Computed values

Compound & Symmetry & Method & Lowest optical-branch frequency at the BZ center (negative for an imaginary mode) [1/cm] \\
\hline
PbCaK2O4 & P2/m & HSE & 81.71 \\